Calculated properties

Task: estimate the HSE06 hybrid DFT result for a (11-20) slab of YIr2O6 (with a thickness of about 10 Å, orientation given in the ordered crystal's own axes) (remark: not the ground state).
Answer: total magnetic moment per atom 0.1 μB per atom

Task: estimate the HSE06 hybrid DFT result for a SrMnF6(11-20) slab [R-3m, rhombohedral] (3.6 Å slab).
Answer: total magnetic moment per atom 0.4 μB per atom

Q: What does DFT (PBEsol) give for Mn2Ge [I4/mmm, tetragonal]?
A: The total magnetic moment per atom is 1.3 μB per atom.

Task: estimate the LDA+U result for TmPtP [P-6m2].
Answer: total magnetic moment per atom 0.4 μB per atom